HSE06 predicts that InGa2AlAs4 (R3m) has a computed band gap of 0.88 eV.
HSEsol predicts that In4NAs3 (P3m1) has a computed band gap of 0.00 eV.